Computed values

1. zinc-blende ZnO, external pressure of 3 GPa: PBE cell parameter a 4.595 Å, crystallographic density Dx 5.573 g/cm^3, average distance from each atom to its closest neighbor 1.990 Å, avg. NN distance at the O site (4 neighbors) 1.990 Å; vs measured: ZnO (hexagonal, P63mc) at ambient pressure: density = 5.66 g/cm³; ZnO (zinc blende, F-43m) at ambient pressure: a = 4.463 Å